First-principles data

the reaction Ru(tmm)(CO)3* → Ru(CO)3* + tmm* on Ru(0001) precovered with 3.8 NH per nm², 1.59 nm² cell, tmm: trimethylenemethane / harmonic transition-state theory on rev-vdW-DF2 (remark: this method missed its lab check on clean surfaces' barriers; the barrier may be too high, as the path starts above the reactants' lowest state; DFT didn't follow the whole path; may be too fast, as any rise to the separated fragments isn't counted) / log10 of the reaction probability per collision from the gas (300 °C, if the layer doesn't block it): 0.0